First-principles data

According to r2SCAN+D3(BJ), In3TeSeS (Cm) (at 3 GPa) has an electron effective mass of 0.15 m0.
According to DFT (PBE), K2MgGeO4 (F-43m) has an electron effective mass of 0.42 m0.
At the DFT (r2SCAN) level, wurtz-stannite Li2CdSnS4 (+1.5% (010) biaxial strain) shows an electron effective mass of 0.28 m0.
According to DFT (PBE), Y2ScAsN4 (Pmm2) (remark: doubtful: the gap is so narrow that the bands may be inverted) has an electron effective mass of 0.54 m0.
At the DFT (PBEsol) level, Li2BiVO6 (R3) shows an electron effective mass of 1.19 m0.
According to GLLB-SC, CaZnSeTe (P3m1) has an electron effective mass of 0.15 m0.
According to DFT (PBEsol), PbSbS2Br (C2/m) (+2% strain applied along the [100] axis) has an electron effective mass of 0.31 m0.
At the DFT (PBE) level, GaAl2Sb3 (Imm2) (+1% strain applied along the [010] axis) shows an electron effective mass of 0.04 m0.